IrIn6TeSe (space group P-62c) / DFT (r2SCAN) / heat of formation: -0.18 eV/atom
GeSn2 (space group P-3m1) / LAK (remark: doubtful: it includes the strain energy of another functional's geometry) / heat of formation: 0.12 eV/atom
Ni4B (space group R-3m) / WC (remark: doubtful: it includes the strain energy of another functional's geometry) / heat of formation: -0.03 eV/atom
FeGaAl (space group I4mm) / r2SCAN+rVV10 / heat of formation: -0.12 eV/atom
InMnHf2 (space group P4/mmm) / SCAN (remark: doubtful: it includes the strain energy of another functional's geometry) / heat of formation: -0.26 eV/atom
Pb3Cd2S3Se2 (space group Imm2) / DFT-PBEsol / heat of formation: -0.38 eV/atom
K4In4As3P (space group P1) / r2SCAN+SOC (remark: doubtful: it includes the strain energy of another functional's geometry) / heat of formation: -0.57 eV/atom
YZr2Rh4Zn (space group R-3m) / TM (remark: doubtful: it includes the strain energy of another functional's geometry) / heat of formation: -0.70 eV/atom
AlMnRuZr (space group F-43m) / DFT (LDA) / heat of formation: -0.39 eV/atom
SnCuYS3 (space group P21/m) / DFT (r2SCAN) / heat of formation: -1.24 eV/atom
InSbS2 (space group R3m) / DFT (LDA) / heat of formation: -0.41 eV/atom
Al2NiCo (space group I4/mmm) / DFT (r2SCAN) / heat of formation: -0.60 eV/atom